First-principles data

When Ag2GaGeS4 (I-4) is calculated with r²SCAN, the germanium 4s band centre (filled states only, Fermi level at zero) is -8.56 eV, the 4p orbital population per Ge atom (occupied states) is 1.9, the 3p orbital population per S atom (occupied states) is 4.7 and the sulfur 3p band centre (filled states only, Fermi level at zero) is -4.27 eV.